Simulation summary

rev-vdW-DF2 run on scission of surface-bound CH3C(CH2)NC(CH3)N into surface-bound CH3C(CH2)N and CH3CN on Cu(111) finished: r(N···C) of the scissile bond in the transition structure = 2.08 Å, TS imaginary mode frequency with a frozen slab (absolute value) = 252 cm⁻¹, net adsorbate charge at the transition state from Bader analysis = -0.91 e, zero-point energy contribution to the forward activation barrier = -0.11 eV
rev-vdW-DF2 run on scission of surface-bound CNC(CH2)NC into surface-bound CH2CNC and CN on Ru(0001) finished: r(N···C) of the scissile bond in the transition structure = 2.01 Å, TS imaginary mode frequency with a frozen slab (absolute value) = 378 cm⁻¹, net adsorbate charge at the transition state from Bader analysis = -1.42 e, zero-point energy contribution to the forward activation barrier = -0.09 eV
rev-vdW-DF2 run on the reaction CH3C(CH)NCHCHNC(CH)CH3* → CH3C(CH)NCHCHN* + CH3CCH* on Al/Ni-terminated NiAl(110) finished: r(N···C) of the scissile bond in the transition structure = 1.96 Å, TS imaginary mode frequency with a frozen slab (absolute value) = 369 cm⁻¹, net adsorbate charge at the transition state from Bader analysis = -2.94 e, zero-point energy contribution to the forward activation barrier = -0.12 eV
rev-vdW-DF2 run on scission of surface-bound CH3C(O)NC into surface-bound CH3CO and CN on Rh(111) finished: r(N···C) of the scissile bond in the transition structure = 1.82 Å, TS imaginary mode frequency with a frozen slab (absolute value) = 382 cm⁻¹, net adsorbate charge at the transition state from Bader analysis = -0.72 e, zero-point energy contribution to the forward activation barrier = -0.08 eV